Simulation summary

With PBEsol, we obtain for Sc2MnFeIr2Al2 (P-4m2) (remark: without LO-TO splitting) a highest phonon wavenumber at q = 0 (without LO–TO splitting) of 346 1/cm.
Calculations on GaBN2 (P3m1) (+2% biaxial strain in the (0001) plane) with PBEsol (remark: without LO-TO splitting) yield a highest phonon wavenumber at q = 0 (without LO–TO splitting) of 1043 1/cm.